When tetragonal BaNiO₅PdY (space group #99) is calculated with PET-OMat-S (machine-learned potential), the elastic stiffness c44 is 26.03 GPa, the polycrystalline Poisson's ratio ν (Hill average) is 0.327, the vL (polycrystal) is 5.360 km s⁻¹, the isotropic aggregate VS is 2.717 km s⁻¹ and the θD from elastic constants is 380.2 K. When rhombohedral Lu₂MgSe₆Si (space group #148) is calculated with SevenNet-l3i5 (machine-learned potential), the elastic stiffness c44 is 27.13 GPa, the polycrystalline Poisson's ratio ν (Hill average) is 0.297, the vL (polycrystal) is 3.656 km s⁻¹, the isotropic aggregate VS is 1.963 km s⁻¹ and the θD from elastic constants is 225.4 K. We ran SevenNet-l3i5 (machine-learned potential) on tetragonal In₃KP₂Te₂ (space group #115) (remark: doubtful: the cell is unstable against strain in DFT) and found that its elastic stiffness c44 is 1.96 GPa and its polycrystalline Poisson's ratio ν (Hill average) is 0.390. We ran Stillinger-Weber (force field) on rhombohedral Hg₂S₃TeZn₂ (space group #160) and found that its elastic stiffness c44 is 19.18 GPa, its polycrystalline Poisson's ratio ν (Hill average) is 0.376, its vL (polycrystal) is 4.257 km s⁻¹, its isotropic aggregate VS is 1.897 km s⁻¹ and its θD from elastic constants is 220.9 K. When rhombohedral Al₅BiP₂Sb₂ (space group #160) is calculated with SevenNet-0 (machine-learned potential), the elastic stiffness c44 is 18.33 GPa, the polycrystalline Poisson's ratio ν (Hill average) is 0.329, the vL (polycrystal) is 4.502 km s⁻¹, the isotropic aggregate VS is 2.272 km s⁻¹ and the θD from elastic constants is 254.4 K. We ran HSE06 on tetragonal Mn₃W₅ (space group #139) (remark: doubtful) and found that its elastic stiffness c44 is 83.91 GPa, its polycrystalline Poisson's ratio ν (Hill average) is 0.332, its vL (polycrystal) is 4.409 km s⁻¹, its isotropic aggregate VS is 2.210 km s⁻¹ and its θD from elastic constants is 298.0 K. We ran SevenNet-0 (machine-learned potential) on trigonal Cd₂PbSeTe₂ (space group #156) and found that its elastic stiffness c44 is 4.77 GPa, its polycrystalline Poisson's ratio ν (Hill average) is 0.393, its vL (polycrystal) is 2.692 km s⁻¹, its isotropic aggregate VS is 1.129 km s⁻¹ and its θD from elastic constants is 114.0 K. When hexagonal Bi₂SnTi₆ (space group #189) is calculated with r²SCAN, the elastic stiffness c44 is 42.29 GPa, the polycrystalline Poisson's ratio ν (Hill average) is 0.372, the vL (polycrystal) is 4.414 km s⁻¹, the isotropic aggregate VS is 1.992 km s⁻¹ and the θD from elastic constants is 247.1 K.